Computed values

- LuWAs3 (lutetium tungsten arsenide) (R-3c), P = 8 GPa: DFT (PBEsol) cell length a 7.106 Å, c lattice constant 13.24 Å, theoretical density 10.04 g/cm^3, mean distance to the closest neighbouring atom 2.521 Å, shortest bond length from As to its first coordination sphere 2.462 Å, d_max from As to its first coordination shell 2.754 Å
- TiSi3O8 (R3m), at 1.5 GPa: DFT (PBE) cell length a 5.380 Å, c lattice constant 26.98 Å, theoretical density 1.915 g/cm^3, mean distance to the closest neighbouring atom 1.630 Å, mean Ti-site bond distance (CN = 4) 1.785 Å